* the reaction NbH3Cp2(g) + 4 SiH4(g) → NbSi2(s) + 2 cyclo[CH(SiH3)CHCHCHCH](g) + 13/2 H2(g): r²SCAN+rVV10//rev-vdW-DF2 (remark: this method missed its lab check, putting depositions too far uphill) electronic energy of reaction -0.55 eV, free energy of reaction, ΔGr, at 200 °C and a partial pressure of 1 bar for each gas -2.71 eV, free energy of reaction, ΔGr, at 300 °C and a partial pressure of 1 bar for each gas -3.12 eV, free energy of reaction, ΔGr, at 400 °C and a partial pressure of 1 bar for each gas -3.55 eV
* the reaction 2 Al(CH3CH(CH2)CH3)3(g) + Ni(Me-amd)2(g) → Ni(s) + 2 Al(CH3CH(CH2)CH3)2(Me-amd)(g) + 2 CH3C(CH2)CH3(g) + H2(g), Me-amd: N,N'-dimethylacetamidinate: RPBE//rev-vdW-DF2 (remark: this method missed its lab check, putting depositions too far uphill) electronic energy of reaction -2.38 eV, free energy of reaction, ΔGr, at 200 °C and a partial pressure of 1 bar for each gas -3.92 eV, free energy of reaction, ΔGr, at 300 °C and a partial pressure of 1 bar for each gas -4.19 eV, free energy of reaction, ΔGr, at 400 °C and a partial pressure of 1 bar for each gas -4.46 eV
* reaction MoCp(CO)2(NO)(g) + 3 NH3(g) → Mo(s) + 4 HCN(g) + 3 CO(g) + 5 H2(g): optB88-vdW//rev-vdW-DF2 (remark: this method missed its lab check, putting depositions too far uphill) electronic energy of reaction 8.86 eV, free energy of reaction, ΔGr, at 200 °C and a partial pressure of 1 bar for each gas 2.10 eV, free energy of reaction, ΔGr, at 300 °C and a partial pressure of 1 bar for each gas 0.97 eV, free energy of reaction, ΔGr, at 400 °C and a partial pressure of 1 bar for each gas -0.16 eV
* the reaction CoCp(CO)2(g) + 16/7 Al(CH3)3(g) → CoAl(s) + 9/7 Al(CH3)2Cp(g) + 2 CO(g) + 20/7 CH4(g): r²SCAN+rVV10//rev-vdW-DF2 (remark: this method missed its lab check, putting depositions too far uphill) electronic energy of reaction -1.00 eV, free energy of reaction, ΔGr, at 200 °C and a partial pressure of 1 bar for each gas -2.36 eV, free energy of reaction, ΔGr, at 300 °C and a partial pressure of 1 bar for each gas -2.63 eV, free energy of reaction, ΔGr, at 400 °C and a partial pressure of 1 bar for each gas -2.89 eV
* net ALD reaction MoCl₅(g) + 13/8 Si₂H₆(g) → MoSi₂(s) + 39/8 H₂(g) + 5/4 SiCl₄(g): RPBE//rev-vdW-DF2 (remark: this method missed its lab check, putting depositions too far uphill) electronic energy of reaction -4.54 eV, free energy of reaction, ΔGr, at 200 °C and a partial pressure of 1 bar for each gas -6.13 eV, free energy of reaction, ΔGr, at 300 °C and a partial pressure of 1 bar for each gas -6.42 eV, free energy of reaction, ΔGr, at 400 °C and a partial pressure of 1 bar for each gas -6.71 eV
* the reaction 1/2 [RhCl(CO)2]2(g) + 1/2 H2(g) → Rh(s) + 2 CO(g) + HCl(g): optB88-vdW//rev-vdW-DF2 (remark: this method missed its lab check, putting depositions too far uphill) electronic energy of reaction 1.63 eV, free energy of reaction, ΔGr, at 200 °C and a partial pressure of 1 bar for each gas 0.16 eV, free energy of reaction, ΔGr, at 300 °C and a partial pressure of 1 bar for each gas -0.12 eV, free energy of reaction, ΔGr, at 400 °C and a partial pressure of 1 bar for each gas -0.40 eV
* the reaction 6 Al(C2H5)3(g) + 1/2 [ScI3]2(g) → Al3Sc(s) + 3 Al(C2H5)2I(g) + 12 C2H4(g) + 6 H2(g): rev-vdW-DF2 (remark: this method missed its lab check, putting depositions too far uphill) electronic energy of reaction 10.35 eV, free energy of reaction, ΔGr, at 200 °C and a partial pressure of 1 bar for each gas -0.22 eV, free energy of reaction, ΔGr, at 300 °C and a partial pressure of 1 bar for each gas -2.07 eV, free energy of reaction, ΔGr, at 400 °C and a partial pressure of 1 bar for each gas -3.91 eV
* reaction Rh(CH2CHCH2)(CO)2(g) + Al(CH3)3(g) + 4/3 H2(g) → RhAl(s) + 11/9 CH3CHCH2(g) + 2 CO(g) + 7/3 CH4(g): optB88-vdW//rev-vdW-DF2 (remark: this method missed its lab check, putting depositions too far uphill) electronic energy of reaction -2.73 eV, free energy of reaction, ΔGr, at 200 °C and a partial pressure of 1 bar for each gas -3.74 eV, free energy of reaction, ΔGr, at 300 °C and a partial pressure of 1 bar for each gas -3.98 eV, free energy of reaction, ΔGr, at 400 °C and a partial pressure of 1 bar for each gas -4.21 eV
* reaction Ir(C2H4)2(acac)(g) + 7 HCOOH(g) → Ir(s) + 16 CO(g) + 29/2 H2(g), acac: acetylacetonate: rev-vdW-DF2 (remark: this method missed its lab check, putting depositions too far uphill) electronic energy of reaction 19.74 eV, free energy of reaction, ΔGr, at 200 °C and a partial pressure of 1 bar for each gas 1.24 eV, free energy of reaction, ΔGr, at 300 °C and a partial pressure of 1 bar for each gas -1.84 eV, free energy of reaction, ΔGr, at 400 °C and a partial pressure of 1 bar for each gas -4.94 eV
* reaction Ru(cymene)(tmm)(g) + 38 O3(g) → Ru(s) + 14 CO2(g) + 38 O2(g) + 10 H2O(g), cymene: p-cymene, tmm: trimethylenemethane: r²SCAN+rVV10//rev-vdW-DF2 (remark: this method missed its lab check, putting depositions too far uphill) electronic energy of reaction -146.51 eV, free energy of reaction, ΔGr, at 200 °C and a partial pressure of 1 bar for each gas -161.83 eV, free energy of reaction, ΔGr, at 300 °C and a partial pressure of 1 bar for each gas -165.15 eV, free energy of reaction, ΔGr, at 400 °C and a partial pressure of 1 bar for each gas -168.39 eV
* reaction 14/3 Rh(s) + B2H6(g) → 2/3 Rh7B3(s) + 3 H2(g): r²SCAN+rVV10//rev-vdW-DF2 (remark: not checked against measurements) electronic energy of reaction -1.69 eV, free energy of reaction, ΔGr, at 200 °C and a partial pressure of 1 bar for each gas -3.18 eV, free energy of reaction, ΔGr, at 300 °C and a partial pressure of 1 bar for each gas -3.42 eV, free energy of reaction, ΔGr, at 400 °C and a partial pressure of 1 bar for each gas -3.66 eV
* reaction Co(Me-amd)2(g) + 2 SiH4(g) → CoSi2(s) + 2 CH3NC(CH3)NCH2(g) + 5 H2(g), Me-amd: N,N'-dimethylacetamidinate: RPBE//rev-vdW-DF2 (remark: this method missed its lab check, putting depositions too far uphill) electronic energy of reaction 0.07 eV, free energy of reaction, ΔGr, at 200 °C and a partial pressure of 1 bar for each gas -2.51 eV, free energy of reaction, ΔGr, at 300 °C and a partial pressure of 1 bar for each gas -2.95 eV, free energy of reaction, ΔGr, at 400 °C and a partial pressure of 1 bar for each gas -3.41 eV
* the reaction 7 Al(CH3CH(CH2)CH3)3(g) + Ti(CH3)2Cp2(g) → Al3Ti(s) + 2 Al(CH3CH(CH2)CH3)2(CH3)(g) + 2 AlCp(g) + 17 CH3C(CH2)CH3(g) + 17/2 H2(g): optB88-vdW//rev-vdW-DF2 (remark: this method missed its lab check, putting depositions too far uphill) electronic energy of reaction 14.16 eV, free energy of reaction, ΔGr, at 200 °C and a partial pressure of 1 bar for each gas -3.86 eV, free energy of reaction, ΔGr, at 300 °C and a partial pressure of 1 bar for each gas -7.07 eV, free energy of reaction, ΔGr, at 400 °C and a partial pressure of 1 bar for each gas -10.28 eV
* reaction Ti(N(CH3)2)4(g) + 4 SiH3Cl(g) → TiSi2(s) + 4 CH3NCH2(g) + 2 SiCl2(g) + 8 H2(g): r²SCAN+rVV10//rev-vdW-DF2 (remark: this method missed its lab check, putting depositions too far uphill) electronic energy of reaction 8.58 eV, free energy of reaction, ΔGr, at 200 °C and a partial pressure of 1 bar for each gas 2.09 eV, free energy of reaction, ΔGr, at 300 °C and a partial pressure of 1 bar for each gas 0.94 eV, free energy of reaction, ΔGr, at 400 °C and a partial pressure of 1 bar for each gas -0.23 eV
* reaction NiCp2(g) + SiH3CH3(g) → NiSi(s) + 2 CpH(g) + 1/2 C2H4(g) + H2(g): r²SCAN+rVV10//rev-vdW-DF2 (remark: this method missed its lab check, putting depositions too far uphill) electronic energy of reaction -0.64 eV, free energy of reaction, ΔGr, at 200 °C and a partial pressure of 1 bar for each gas -1.51 eV, free energy of reaction, ΔGr, at 300 °C and a partial pressure of 1 bar for each gas -1.69 eV, free energy of reaction, ΔGr, at 400 °C and a partial pressure of 1 bar for each gas -1.86 eV
* the reaction 31 Ni(CH2CHCH2)Cp(g) + 6 Si2Cl6(g) + 18 H2(g) → Ni31Si12(s) + 31 CpH(g) + 31 CH2CCH2(g) + 36 HCl(g): rev-vdW-DF2 (remark: this method missed its lab check, putting depositions too far uphill) electronic energy of reaction 33.12 eV, free energy of reaction, ΔGr, at 200 °C and a partial pressure of 1 bar for each gas -3.23 eV, free energy of reaction, ΔGr, at 300 °C and a partial pressure of 1 bar for each gas -10.21 eV, free energy of reaction, ΔGr, at 400 °C and a partial pressure of 1 bar for each gas -17.01 eV
* reaction Ta(N(CH3)2)5(g) + 3 Al(C2H5)3(g) → Al3Ta(s) + 5 CH3NCH2(g) + 9/2 C2H4(g) + 9/2 C2H6(g) + 5/2 H2(g): optB88-vdW//rev-vdW-DF2 (remark: this method missed its lab check, putting depositions too far uphill) electronic energy of reaction 6.96 eV, free energy of reaction, ΔGr, at 200 °C and a partial pressure of 1 bar for each gas -2.26 eV, free energy of reaction, ΔGr, at 300 °C and a partial pressure of 1 bar for each gas -3.95 eV, free energy of reaction, ΔGr, at 400 °C and a partial pressure of 1 bar for each gas -5.63 eV
* reaction Ti(N(CH3)2)2Cl2(g) + 5/4 Al(CH3)3(g) → TiAl(s) + 1/4 Al(CH3)Cl2(g) + 2 CH3NCH2(g) + 3/2 CH3Cl(g) + 2 CH4(g): r²SCAN+rVV10//rev-vdW-DF2 (remark: this method missed its lab check, putting depositions too far uphill) electronic energy of reaction 4.06 eV, free energy of reaction, ΔGr, at 200 °C and a partial pressure of 1 bar for each gas 1.99 eV, free energy of reaction, ΔGr, at 300 °C and a partial pressure of 1 bar for each gas 1.60 eV, free energy of reaction, ΔGr, at 400 °C and a partial pressure of 1 bar for each gas 1.21 eV
* reaction Ta(CH3)3Cl2(g) + Si2Cl6(g) + 11/2 H2(g) → TaSi2(s) + 3 CH4(g) + 8 HCl(g): r²SCAN+rVV10//rev-vdW-DF2 (remark: this method missed its lab check, putting depositions too far uphill) electronic energy of reaction 2.33 eV, free energy of reaction, ΔGr, at 200 °C and a partial pressure of 1 bar for each gas 0.38 eV, free energy of reaction, ΔGr, at 300 °C and a partial pressure of 1 bar for each gas -0.07 eV, free energy of reaction, ΔGr, at 400 °C and a partial pressure of 1 bar for each gas -0.50 eV
* reaction 19/3 AlI3(g) + 5 NiCl2(g) → Ni5Al3(s) + 10/3 AlCl3(g) + 19/2 I2(g): RPBE//rev-vdW-DF2 (remark: this method missed its lab check, putting depositions too far uphill) electronic energy of reaction -1.14 eV, free energy of reaction, ΔGr, at 200 °C and a partial pressure of 1 bar for each gas -0.69 eV, free energy of reaction, ΔGr, at 300 °C and a partial pressure of 1 bar for each gas -0.59 eV, free energy of reaction, ΔGr, at 400 °C and a partial pressure of 1 bar for each gas -0.49 eV
* the reaction NiCp(NO)(g) + 6 SiH2Cl2(g) → NiSi2(s) + CpH(g) + 4 SiHCl3(g) + 7/2 H2(g) + NO(g): optB88-vdW//rev-vdW-DF2 (remark: this method missed its lab check, putting depositions too far uphill) electronic energy of reaction -0.28 eV, free energy of reaction, ΔGr, at 200 °C and a partial pressure of 1 bar for each gas -1.56 eV, free energy of reaction, ΔGr, at 300 °C and a partial pressure of 1 bar for each gas -1.79 eV, free energy of reaction, ΔGr, at 400 °C and a partial pressure of 1 bar for each gas -2.03 eV
* the reaction 3 NiCp(NO)(g) + AlCl3(g) + 21/2 H2(g) → Ni3Al(s) + 3 CpH(g) + 3 HCl(g) + 3 NH3(g) + 3 H2O(g): rev-vdW-DF2 (remark: this method missed its lab check, putting depositions too far uphill) electronic energy of reaction -8.31 eV, free energy of reaction, ΔGr, at 200 °C and a partial pressure of 1 bar for each gas -5.97 eV, free energy of reaction, ΔGr, at 300 °C and a partial pressure of 1 bar for each gas -5.82 eV, free energy of reaction, ΔGr, at 400 °C and a partial pressure of 1 bar for each gas -5.63 eV
* reaction 9/2 Mo3Si(s) + Mo(CO)6(g) → 1/2 Mo5Si3(s) + 6 Mo2C(s) + 3 SiO2(s): RPBE//rev-vdW-DF2 (remark: this method missed its lab check, putting depositions too far uphill) electronic energy of reaction -11.70 eV, free energy of reaction, ΔGr, at 200 °C and a partial pressure of 1 bar for each gas -9.94 eV, free energy of reaction, ΔGr, at 300 °C and a partial pressure of 1 bar for each gas -9.56 eV, free energy of reaction, ΔGr, at 400 °C and a partial pressure of 1 bar for each gas -9.18 eV
* reaction 3 Ir(CH2CHCH2)3(g) + 10 SiH2I2(g) → Ir3Si5(s) + 5 SiI4(g) + 9 CH3CHCH2(g) + 11/2 H2(g): RPBE//rev-vdW-DF2 (remark: this method missed its lab check, putting depositions too far uphill) electronic energy of reaction -12.10 eV, free energy of reaction, ΔGr, at 200 °C and a partial pressure of 1 bar for each gas -15.84 eV, free energy of reaction, ΔGr, at 300 °C and a partial pressure of 1 bar for each gas -16.68 eV, free energy of reaction, ΔGr, at 400 °C and a partial pressure of 1 bar for each gas -17.52 eV